La6Cu3Zn10In2Ga9 (P2), close pair by r2SCAN meta-GGA (remark: doubtful: the average over energy may be far from the value at the Fermi level itself, and can even change the other way) → DOS within ~0.4 eV of EF 0.363 states/eV per atom